Task: estimate the HSE06+BSE result for trigonal barium indium aluminum fluoride BaInAlF6 (P312, #149).
Answer: binding energy of the lowest direct exciton 1.057 eV, energy of the lowest bright exciton 3.981 eV and refractive index at 589 nm with excitons 1.762

Task: estimate the HSE06+BSE result for rhombohedral BaMgSeSO8 (R3, #146) (at p = 10 GPa).
Answer: binding energy of the lowest direct exciton 1.924 eV, energy of the lowest bright exciton 5.942 eV and refractive index at 589 nm with excitons 1.791

Q: What does HSE06+BSE give for PbMgSe2 (Pmmn)?
A: The binding energy of the lowest direct exciton is 0.240 eV and the energy of the lowest bright exciton is 1.737 eV.

Experimentally, SiO2 (amorphous, fused silica) has a refractive index of 1.55 (at 200 nm). Experimentally, SiO2 (α-quartz, P3121) has an exciton binding energy of 0.6 eV (single crystal, approximate, absorption edge minus first exciton peak).
Q: What does G0W0+BSE give for triclinic silicon dioxide (SiO2) (P1, #1)?
A: The binding energy of the lowest direct exciton is 1.739 eV and the refractive index at 589 nm with excitons is 1.407.